Calculated properties

r2SCAN meta-GGA predicts that NaCu₂(SeO₄)₂(OH)₂ (C2/m) has a rms displacement along one axis at 0 K (Na) of 0.080 Å, a rms displacement along one axis at 0 K (Cu) of 0.043 Å, a rms displacement along one axis at 0 K (H) of 0.133 Å, a rms displacement along one axis at 0 K (Se) of 0.038 Å and a rms displacement along one axis at 0 K (O) of 0.065 Å.
r2SCAN meta-GGA predicts that alpha-Zn3P2 (P42/nmc) has a rms displacement along one axis at 0 K (Zn) of 0.054 Å and a rms displacement along one axis at 0 K (P) of 0.051 Å.
r2SCAN+rVV10 predicts that ordered GeSe₀.₅S₀.₅ (P2₁/m) has a rms displacement along one axis at 0 K (Ge) of 0.048 Å, a rms displacement along one axis at 0 K (Se) of 0.046 Å and a rms displacement along one axis at 0 K (S) of 0.055 Å.
r2SCAN+U predicts that ErFeO₃ (erbium orthoferrite) (Pnma) has a rms displacement along one axis at 0 K (Er) of 0.031 Å, a rms displacement along one axis at 0 K (Fe) of 0.037 Å and a rms displacement along one axis at 0 K (O) of 0.054 Å.
r2SCAN+U+rVV10 predicts that C₄H₆Mn₂O₆ (P2₁/c) has a rms displacement along one axis at 0 K (Mn) of 0.048 Å, a rms displacement along one axis at 0 K (H) of 0.153 Å, a rms displacement along one axis at 0 K (C) of 0.065 Å and a rms displacement along one axis at 0 K (O) of 0.066 Å.
r2SCAN meta-GGA gives Ho₂O₂(CN₂) (P3̄m1) a rms displacement along one axis at 0 K (Ho) of 0.029 Å, a rms displacement along one axis at 0 K (C) of 0.057 Å, a rms displacement along one axis at 0 K (O) of 0.052 Å and a rms displacement along one axis at 0 K (N) of 0.063 Å.
r2SCAN meta-GGA predicts that GdRu2B2 (Fddd) has a rms displacement along one axis at 0 K (Gd) of 0.036 Å, a rms displacement along one axis at 0 K (Ru) of 0.034 Å and a rms displacement along one axis at 0 K (B) of 0.060 Å.
r2SCAN+rVV10 predicts that NbS3-HP (P21/m) has a rms displacement along one axis at 0 K (Nb) of 0.034 Å and a rms displacement along one axis at 0 K (S) of 0.049 Å.
r2SCAN meta-GGA gives Nb2FeNiSn2 (I-42d) a rms displacement along one axis at 0 K (Nb) of 0.033 Å, a rms displacement along one axis at 0 K (Fe) of 0.037 Å, a rms displacement along one axis at 0 K (Ni) of 0.038 Å and a rms displacement along one axis at 0 K (Sn) of 0.032 Å.
r2SCAN meta-GGA gives Nb₂B₃ (Cmcm) a rms displacement along one axis at 0 K (Nb) of 0.029 Å and a rms displacement along one axis at 0 K (B) of 0.053 Å.
r2SCAN meta-GGA gives V₂P (divanadium phosphide) (Pnma) a rms displacement along one axis at 0 K (V) of 0.040 Å and a rms displacement along one axis at 0 K (P) of 0.043 Å.
r2SCAN+rVV10 predicts that RbSm2CuSe4 (Cmcm) has a rms displacement along one axis at 0 K (Rb) of 0.051 Å, a rms displacement along one axis at 0 K (Sm) of 0.036 Å, a rms displacement along one axis at 0 K (Cu) of 0.052 Å and a rms displacement along one axis at 0 K (Se) of 0.043 Å.